Computed values

Task: estimate the DFT-r2SCAN result for tetragonal LiPaAsN (space group P4/nmm).
Answer: elastic modulus c11 242 GPa, elastic modulus c12 51.6 GPa, elastic modulus c13 48.4 GPa, elastic modulus c33 121 GPa, elastic modulus c44 55.9 GPa and elastic modulus c66 92.1 GPa

Task: estimate the DFT-r2SCAN result for orthorhombic Y5Rh2In4 (space group Pbam).
Answer: elastic modulus c11 119 GPa, elastic modulus c12 43.8 GPa, elastic modulus c13 56.6 GPa, elastic modulus c22 133 GPa, elastic modulus c23 51.9 GPa and elastic modulus c33 109 GPa

Task: estimate the r2SCAN+rVV10 result for POCl2F (space group P21/c).
Answer: elastic modulus c46 -1.1 GPa

Q: What does r2SCAN+rVV10 give for orthorhombic Cs2Ce2S5 (space group Cmce)?
A: The elastic modulus c44 is 32.1 GPa, the elastic modulus c55 is 15.4 GPa and the elastic modulus c66 is 11.9 GPa.